Computed values

[binary-encounter-Bethe (BEB) theory on Hartree-Fock orbitals with an ωB97M-V threshold] gaseous SiF2(NHtBu), name: (tert-butylamido)difluorosilicon (remark: not checked against measurements): total electron-impact ionization cross section at 70 eV = 16.0 Å², total electron-impact ionization cross section at 100 eV = 16.0 Å², total electron-impact ionization cross section at 200 eV = 13.3 Å², total electron-impact ionization cross section at 500 eV = 8.07 Å², total electron-impact ionization cross section at 1000 eV = 4.97 Å²
[r²SCAN+rVV10] zinc-blende-type AlN alloyed with Er at a cation fraction of 25%, zero stress, one Al36Er12N48 special quasirandom structure (SQS) (remark: not checked against measurements): lattice constant a = 4.568 Å
[harmonic transition-state theory on r²SCAN+rVV10//rev-vdW-DF2] the reaction Rh(C2H4)Cl2* → RhCl2* + C2H4* on Rh(111) (remark: the same calculation in rev-vdW-DF2 missed its lab check on barriers; the slab's lower magnetic state isn't used): log10 of the forward rate constant in s⁻¹ (200 °C) = 8.6, log10 of the forward rate constant in s⁻¹ (300 °C) = 9.2, log10 of the forward rate constant in s⁻¹ (400 °C) = 9.7, log10 of the backward rate constant in s⁻¹ (300 °C, per site at unit coverages) = 8.2
[transition-state theory with Eckart tunneling on CCSD(T)//ωB97X-D3(BJ)] abstraction reaction HfCl4 + SiH3 → HfCl3 + SiH3Cl in the gas phase (remark: not checked against measurements; strong spin-orbit coupling is left out; its basis overbinds saddles with such heavy atoms, so the barrier is probably too low): log10 of the rate constant in cm³ molecule⁻¹ s⁻¹ (100 °C, high-pressure limit) = -18.4, log10 of the rate constant in cm³ molecule⁻¹ s⁻¹ (200 °C, high-pressure limit) = -17.2, log10 of the rate constant in cm³ molecule⁻¹ s⁻¹ (300 °C, high-pressure limit) = -16.5, log10 of the rate constant in cm³ molecule⁻¹ s⁻¹ (400 °C, high-pressure limit) = -15.9
[HSE06 on r²SCAN+rVV10 geometries] tetragonal (P42/nmc) HfO2 with Al on 3.12% of the cation sites, Sc on 3.12% of the cation sites and compensating vacancies on 1.56% of the O sites, stress-free, one quasi-random Hf30AlScO63 cell (remark: the same calculation in r2SCAN+rVV10 missed its lab check; the tetragonal cell is distorted, and is tetragonal only on average): energy relative to the polar Pca21 phase = 20.4 meV per formula unit
[r2SCAN meta-GGA] InP (F-43m), in tension along [100], other stresses relaxed: strain energy (at 30% tensile strain) = 468.7 meV/atom, strain energy (at 32.5% tensile strain) = 539.0 meV/atom, strain energy (at 35% tensile strain) = 609.9 meV/atom, strain energy (at 37.5% tensile strain) = 679.4 meV/atom, strain energy (at 40% tensile strain) = 744.8 meV/atom
[r2SCAN meta-GGA] In-Ga-Zn oxide (amorphous, 10:1:1 metal atomic ratio), O atom (bonded to 3 In and 1 Ga; 2.89 Å from the defect) at interstitial H (charge +1; as a hydroxyl; nearest metals In at 2.6 Å, In at 2.7 Å, In at 2.8 Å, Ga at 3.0 Å and In at 3.2 Å) (remark: not checked against measurements; a learned potential made the glass; without the cell's charged background, about 0.2 eV higher per unit of positive charge; with the core hole its sign may differ): initial-state O 1s binding-energy shift (relative to its element's mean in the defect-free film) = 0.56 eV, initial-state O 1s binding-energy shift (relative to the same atom without the defect) = 0.14 eV
[r²SCAN+rVV10] Zn_2 on clean α-Al2O3(0001), energetically preferred 3D or upright adsorption geometry (remark: may include a change of the surface itself): shortest Zn-Zn distance within the cluster = 2.44 Å, shortest distance to a surface O atom = 2.13 Å, net Bader charge on the cluster = 0.74 e, net Hirshfeld spin moment on the cluster = 0.9 μB, adhesion energy against the free cluster frozen in this shape (positive if bound) = -0.22 eV
[ωB97X-D3(BJ)] gaseous Ga(OMe)3⁻, doublet, anion of: trimethoxogallium: Ga-O distance (center to ligand) = 1.872 Å, smallest O-Ga-O angle = 106 degrees, largest O-Ga-O angle = 107 degrees
[r²SCAN-D4//ωB97X-D3(BJ)] the reactant complex of the gas-phase protolysis SiHCl3 + HN(CH3)2 → SiHCl2N(CH3)2 + HCl, singlet (remark: not checked against measurements): enthalpy at 298 K relative to the separated reactants = -28.2 kJ/mol
[rev-vdW-DF2//r²SCAN+rVV10] GaN(0001), with three Cl for every four top Ga atoms, etch step *GaCl + *N + HF(g) + HF(g) → *GaCl-F + *N-H + HF(g) (HF splitting its H-F bond over GaCl and N, with a second HF as the proton's relay), four-coordinate nitrogen site, initial bond distances to gallium 1.93, 1.94, 1.95 and 1.98 Å, 1.05 nm² cell (remark: not checked against measurements; a better way to the gas may need less; other bonds change too; the polar slab has an unscreened field; the product isn't quite the equation's): desorption energy of the gaseous product = 0.08 eV
[PBEsol on r²SCAN geometries] Ti5Si3 (P63/mcm), Cu migration by the vacancy mechanism, on Ti's site, paired with a vacancy of Ti, rich limits set by the pure elements or spontaneous vacancies, ignoring other compounds (remark: the same calculation in r2SCAN missed its lab check; diffusion in real samples may be far faster): activation energy of diffusion with equilibrium vacancies (Ti-rich) = 5.32 eV, activation energy of diffusion with equilibrium vacancies (Si-rich) = 3.98 eV
[r2SCAN meta-GGA] amorphous In-Ga oxide (In:Ga = 3:1), In atom (bonded to 6 O; 3.69 Å from the defect) at an O vacancy holding two H (charge +2; as one H on metal and a hydroxyl; the missing O was bonded to 2 In and 2 Ga; nearest metals Ga at 2.0 Å, In at 2.2 Å, Ga at 2.2 Å, In at 2.7 Å and Ga at 3.4 Å) (remark: not checked against measurements; a learned potential made the glass; without the cell's charged background, about 0.2 eV higher per unit of positive charge; with the core hole its sign may differ): initial-state In 1s binding-energy shift (relative to its element's mean in the defect-free film) = -0.11 eV, initial-state In 1s binding-energy shift (relative to the same atom without the defect) = 0.10 eV
[PBE0-D3(BJ)//ωB97X-D3(BJ)] gas-phase dissociative electron attachment e⁻ + Mo(NtBu)2H → Mo(NtBu)2⁻ + H (remark: not checked against measurements): thermochemical threshold energy at 0 K = 1.71 eV
[B2GP-PLYP-D3(BJ)//ωB97X-D3(BJ)] the gas-phase ion-pair formation e⁻ + IrMeF3 → IrMeF2⁺ + F⁻ + e⁻ (remark: not checked against measurements; a ground state's spin is unsure): thermochemical threshold energy at 0 K = 9.14 eV
[ωB97M-V//ωB97X-D3(BJ)] gaseous MnBr(CO)5, name: bromopentacarbonylmanganese (remark: not checked against measurements; the double hybrid and the other functionals disagree; a ground state's spin is unsure): adiabatic ionization energy = 8.25 eV